Computed values

HSE06 + spin-orbit coupling gives an InₓGa₁₋ₓAs (x = 0.375)/GaAs₁₋ₓPₓ (x = 0.4375) heterostructure (substrate: GaAs(001)) an electron barrier from the first layer into the second of 0.574 eV, a hole barrier from the first layer into the second of 0.274 eV, a calculated first layer's gap of 0.823 eV and a calculated second layer's gap of 1.67 eV. r²SCAN+rVV10 gives rhombohedral BaNiF₆ (10-10) on top of tetragonal PtS (101) a work of separation of 0.802 J/m², a shortest distance across of 2.11 Å and an interface dipole of 1.38 eV. r²SCAN+rVV10 gives orthorhombic MoP₂ (010) on top of monoclinic ScTaO₄ (010), coincidence cell 2 a shortest distance across of 2.71 Å and an interface dipole of -0.388 eV. r²SCAN+rVV10 with HSE06 band edges predicts that Pn-3m Cu2O(111) on 4H SiC(10-10), fit 3 has a valence offset (film less substrate) of 0.0646 eV and a conduction offset (film less substrate) of -1.12 eV. r²SCAN+rVV10 gives the 2D heterostructure YOBr/CdPSe₃ a binding energy of 11.0 meV/Å², a spacing of 3.57 Å and an interface dipole of -0.0441 eV. r²SCAN+rVV10 gives orthorhombic YF₃ (010) on top of tetragonal CuGaS₂ (110) a work of separation of 0.269 J/m², a shortest distance across of 1.89 Å and an interface dipole of -0.374 eV. r²SCAN+rVV10 with HSE06 band edges predicts that the 2D heterostructure PtSe₂/GaSe (remark: this method failed a lab check: barrier for holes) has a hole barrier from the lower sheet into the upper of -0.547 eV. r²SCAN+rVV10 predicts that orthorhombic IrSi (101) on top of cubic ScPtSb (110) (remark: this method failed a lab check: work of separation) has a work of separation of 2.45 J/m². HSE06 with r²SCAN's spin-orbit shift gives ZrSeS on WSSe a calculated lower sheet's gap of 1.90 eV and a calculated upper sheet's gap of 1.38 eV. r²SCAN+rVV10 gives Pd (111) on Ti-terminated PbTiO₃ (100) (remark: this method failed a lab check: a work of adhesion's change between two substrates) a work of separation of 1.36 J/m², a work of adhesion (at most twice the metal's surface energy) of 1.36 J/m² and a contact angle of 106 degrees. r2SCAN meta-GGA gives Hf₃Rh₂In₃ (P-62m) a bulk modulus of 135 GPa. r2SCAN meta-GGA predicts that amorphous Ta0.7Mg0.3O2.05 on 4H-SiC (remark: a learned potential made the glass) has an insulator density of 6.28 g/cm³ and an insulator's optical permittivity of 3.55. r²SCAN+rVV10 gives P21/c Ca3WO6(10-1) on I-43m Li3NbO4(110) a work of separation of 1.22 J/m², a shortest distance across of 1.82 Å and an interface dipole of 0.918 eV. r²SCAN+rVV10 with HSE06 band edges gives the 2D heterostructure Mg(OH)₂/WTeS (remark: this method failed a lab check: barrier for holes) a hole barrier from the lower sheet into the upper of -0.319 eV. r²SCAN+rVV10 gives Bi(0001) on LaPO4(001) (monazite structure) a spacing of 2.42 Å. r²SCAN+rVV10 predicts that α-Li₃N (10-10) on top of tetragonal BaMoO₄ (112) has a work of separation of 0.684 J/m², a shortest distance across of 1.93 Å and an interface dipole of -0.317 eV. r²SCAN+rVV10 with HSE06 band edges predicts that the fcc Ac (100)/cubic SrZrO₃ (100) contact (remark: this method failed a lab check: a barrier's change between two metals on one substrate) has an electron barrier of 0.378 eV and a hole barrier of 4.47 eV. r²SCAN+rVV10 with HSE06 band edges gives MoSeTe on WSe2 an electron barrier from the lower sheet into the upper of 0.0833 eV. r2SCAN meta-GGA gives a-ZrO₂ with a CoCu metal gate (remark: a learned potential made the glass; this method failed a lab check: effective work function on HfO₂) an effective work function of 4.22 eV. r²SCAN+rVV10 with HSE06 band edges predicts that Fm-3m CaO(100) on R-3c AlF3(10-14), fit 3 has a valence offset (film less substrate) of 5.92 eV and a conduction offset (film less substrate) of 0.489 eV. r²SCAN+rVV10 gives I41/a CaWO4(001) on P21/c TaON(100) a work of separation of 1.74 J/m², a shortest distance across of 2.19 Å and an interface dipole of -1.42 eV. r²SCAN+rVV10 predicts that rutile IrO₂ (110) on top of fcc Au (100), coincidence cell 3 has a work of separation of 1.71 J/m², a shortest distance across of 2.18 Å and a contact potential of 0.862 eV. r²SCAN+rVV10 with HSE06 band edges gives fluorite ThO₂ (111)/cubic GaAs (111)B, coincidence cell 2 a valence offset (film less substrate) of -2.81 eV and a conduction offset (film less substrate) of 1.91 eV. r²SCAN+rVV10 gives C2/c LuNbO4(010) on Ia-3 Lu2O3(100) a work of separation of 1.86 J/m², a shortest distance across of 2.13 Å and an interface dipole of 0.112 eV. r²SCAN+rVV10 gives W (110) on Mo₂C (111) a work of separation of 4.54 J/m², a work of adhesion (at most twice the metal's surface energy) of 4.54 J/m², a contact angle of 80.8 degrees and a spacing of 1.76 Å. r2SCAN meta-GGA predicts that VSi2 on GaSb(110) has an interface energy of 1.38 J/m². r²SCAN+D4 predicts that the (11-20) surface of Bi2TeS2 (R3m) has a surface energy of 0.5 J/m². r²SCAN+rVV10 with HSE06 band edges gives the 2D heterostructure GeS/Bi₂Te₂Se an electron barrier from the lower sheet into the upper of 1.85 eV. r²SCAN+rVV10 with HSE06 band edges gives the orthorhombic IrSi (011)/trigonal SiO₂ (10-10) contact (remark: this method failed a lab check: a barrier's change between two metals on one substrate) an electron barrier of 4.17 eV and a hole barrier of 3.70 eV. r²SCAN+rVV10 with HSE06 band edges gives monoclinic La₂Si₂O₇ (011)/cubic Ge (110) a valence offset (film less substrate) of -3.18 eV and a conduction offset (film less substrate) of 3.09 eV. r²SCAN+rVV10 predicts that Cmcm NiB(010) on Pnna GeAsSe(001) has a shortest distance across of 2.41 Å and an interface dipole of 0.605 eV. r²SCAN+rVV10 with HSE06 band edges predicts that R-3m AgScO2(01-12) on Fd-3m Si(111), fit 2 has a valence offset (film less substrate) of -1.94 eV and a conduction offset (film less substrate) of 0.469 eV.